Calculated properties

Within harmonic transition-state theory on r2SCAN+rVV10//rev-vdW-DF2, the reaction HCOOH* → HCO* + OH* on Rh(111) precovered with 9.9 F per nm² (1.01 nm² cell) (remark: the same calculation in rev-vdW-DF2 missed its lab check on clean surfaces' barriers; the layer rearranges into a higher form than its reference, and a lower one may exist; the slab's lower magnetic state isn't used) is found to have a log10 of the forward rate constant in s⁻¹ (200 °C) of -6.8, a log10 of the forward rate constant in s⁻¹ (300 °C) of -3.3, a log10 of the forward rate constant in s⁻¹ (400 °C) of -0.9, a log10 of the backward rate constant in s⁻¹ (300 °C, per site at unit coverages) of 5.0 and a log10 of the reaction probability per collision from the gas (300 °C, if the layer doesn't block it) of -6.4. the reaction Zr(CH3O)(MeCp)2(CH3)* → Zr(MeCp)2(CH3)* + CH3O* on Al-terminated D023-ZrAl3(110) was studied in harmonic transition-state theory on optB88-vdW//rev-vdW-DF2 (remark: the same calculation in rev-vdW-DF2 missed its lab check on barriers; the barrier may be too low, as DFT didn't follow the whole path), where its log10 of the forward rate constant in s⁻¹ (200 °C) equals 2.5, its log10 of the forward rate constant in s⁻¹ (300 °C) equals 4.3, its log10 of the forward rate constant in s⁻¹ (400 °C) equals 5.5, its log10 of the backward rate constant in s⁻¹ (300 °C, per site at unit coverages) equals -0.5 and its log10 of the reaction probability per collision from the gas (300 °C) equals -3.5. Within harmonic transition-state theory on rev-vdW-DF2, the surface reaction SiCl₂CH₃(a) → CH₃(a) + SiCl₂(a) on (Sc,Si)-terminated ScSi(010) in the c < a < b axis convention (remark: this method missed its lab check on barriers; only an estimate, as no saddle converged) is found to have a log10 of the forward rate constant in s⁻¹ (200 °C) of 8.1, a log10 of the forward rate constant in s⁻¹ (300 °C) of 9.2, a log10 of the forward rate constant in s⁻¹ (400 °C) of 9.9 and a log10 of the backward rate constant in s⁻¹ (300 °C, per site at unit coverages) of 9.6. MoBr₄* → MoBr₃* + Br* on Mo(110) precovered with 10.7 NH/nm² (slab cell with a surface area of 1.12 nm²) was studied in harmonic transition-state theory on optB88-vdW//rev-vdW-DF2 (remark: the same calculation in rev-vdW-DF2 missed its lab check on clean surfaces' barriers; an adsorbed state may be short-lived; may be too fast, as any rise to the separated fragments isn't counted), where its log10 of the forward rate constant in s⁻¹ (200 °C) equals 12.4, its log10 of the forward rate constant in s⁻¹ (300 °C) equals 12.4 and its log10 of the forward rate constant in s⁻¹ (400 °C) equals 12.4.